Simulation summary

* ZrCrIn5 (P4/mmm): DFT-r2SCAN electrons per atom (filled shells, Zr 4d) 3.2, band centre from the Fermi level (filled shells, Zr 4d) -2.24 eV, electrons per atom (filled shells, Cr 3d) 5.1, band centre from the Fermi level (filled shells, Cr 3d) -2.09 eV, electrons per atom (filled shells, In 5s) 1.1, band centre from the Fermi level (filled shells, In 5s) -5.99 eV
* La3Cu3Al (Cmcm): DFT-r2SCAN electrons per atom (filled shells, Al 3p) 2.5, band centre from the Fermi level (filled shells, Al 3p) -1.85 eV
* FrMgInF6 (Imma): DFT-r2SCAN electrons per atom (filled shells, In 5s) 0.4, band centre from the valence band top (filled shells, In 5s) -4.58 eV, electrons per atom (filled shells, In 5p) 0.5, band centre from the valence band top (filled shells, In 5p) -2.97 eV, electrons per atom (filled shells, F 2p) 5.7, band centre from the valence band top (filled shells, F 2p) -1.61 eV
* melilite-type Dy2Be2GeO7: DFT-r2SCAN electrons per atom (filled shells, Dy 5d) 1.1, band centre from the valence band top (filled shells, Dy 5d) -2.25 eV, electrons per atom (filled shells, Ge 4s) 0.5, band centre from the valence band top (filled shells, Ge 4s) -7.13 eV, electrons per atom (filled shells, Ge 4p) 1.0, band centre from the valence band top (filled shells, Ge 4p) -4.29 eV
* K2TiPoS2 (Cmcm): r²SCAN+rVV10 electrons per atom (filled shells, S 3p) 4.9, band centre from the valence band top (filled shells, S 3p) -2.87 eV
* C18H10FeN6Pd (Pnnm): r²SCAN+rVV10 electrons per atom (filled shells, Fe 3d) 6.5, band centre from the valence band top (filled shells, Fe 3d) -1.02 eV, electrons per atom (filled shells, Pd 4d) 8.8, band centre from the valence band top (filled shells, Pd 4d) -3.64 eV, electrons per atom (filled shells, C 2p) 2.6, band centre from the valence band top (filled shells, C 2p) -5.13 eV
* Ge4As2Te7 (R-3m): r²SCAN+rVV10 electrons per atom (filled shells, As 4p) 3.0, band centre from the valence band top (filled shells, As 4p) -4.47 eV, electrons per atom (filled shells, Te 5s) 1.8, band centre from the valence band top (filled shells, Te 5s) -11.55 eV, electrons per atom (filled shells, Te 5p) 4.1, band centre from the valence band top (filled shells, Te 5p) -3.19 eV
* C16H12N8S2 (P-1): r²SCAN+rVV10 electrons per atom (filled shells, C 2p) 2.6, band centre from the valence band top (filled shells, C 2p) -5.63 eV, electrons per atom (filled shells, H 1s) 0.7, band centre from the valence band top (filled shells, H 1s) -6.89 eV, electrons per atom (filled shells, N 2p) 3.5, band centre from the valence band top (filled shells, N 2p) -4.71 eV